[r²SCAN+rVV10] (0001) surface of β-Si3N4 carrying 6.0 fluorine atoms and 6.0 NH groups per nm², following HF adsorption to a coverage of 5.3 nm⁻², 1.50 nm² cell (remark: a rebuilt layer, which a real surface needn't reach; from a provisional projection): ⟨ICOHP⟩ of intact Si–N back bonds before modification (lifted surface Si bearing 2 added F) = -8.20 eV, average ICOHP(Si–N) after modification over the back bonds that remain intact for a lifted surface Si bound to 2 added F = -8.80 eV